Calculated properties

C6H5IN2O2 (P-1, no. 2) / r2SCAN+rVV10 / ratio of bulk to shear moduli (K/G) 2.03 / speed of longitudinal sound waves 3.34 km s⁻¹ / transverse sound velocity 1.82 km s⁻¹ / Debye-averaged speed of sound 2.03 km s⁻¹ / Debye temperature 268 K / minimum lattice thermal conductivity κ_min 0.76 W m-1 K-1
BaMgSi (P4/nmm, no. 129) / r2SCAN meta-GGA / mean Bader charge on barium atoms 1.14 e / mean Bader charge on magnesium atoms 1.48 e / mean Bader charge on silicon atoms -2.63 e
CoRu (Pmma, no. 51) / r2SCAN meta-GGA / worst-axis ρ0λ 9.66 ×10⁻¹⁶ Ω m²
Ti10FeSb5 (I422, no. 97) / r2SCAN meta-GGA / mean Bader charge on titanium atoms 0.97 e / mean Bader charge on iron atoms -1.29 e / mean Bader charge on antimony atoms -1.69 e